Computed values

amorphous HfO2 with 6.7 OH per nm², N atom (bonded to 2 C and Si, and to Hf of the surface) of intact adsorbed SiH3(NEt2), coverage 0.84 per nm²
functional: HSE06 ΔSCF on r2SCAN+rVV10 geometries
remark: not checked against measurements; one small patch, and a learned potential made the glass
core-level N 1s binding-energy shift (relative to N bonded to 2 C and Si in gaseous SiH3(NEt2)): -0.37 eV

Si3N4 on the polar faces of Al0.25Ga0.75N, N atom (bonded to 1 H at 1.05 Å, 1 N at 1.52 Å and 2 Si at 1.92 to 1.96 Å; 1.5 Å from the defect's centre; 2.2 Å into the amorphous Si3N4 from the interface at the metal face (0001) of Al0.25Ga0.75N) at an N dangling bond (backed by two Si and one Ga) (charge +1; 1.4 Å into the amorphous Si3N4 from the interface at the metal face (0001) of Al0.25Ga0.75N) in a stack
functional: r2SCAN ΔSCF on HSE06 geometries
remark: atoms' shifts narrowly missed their lab check; one small model of the interface
ΔBE (N 1s, same atom, with defect minus without): 3.16 eV